We ran DFT (PBEsol) on Sn$_6$C$_5$Ge in P3m1, trigonal (external pressure of 4.5 GPa) and found that its theoretical band gap is 0.0 eV.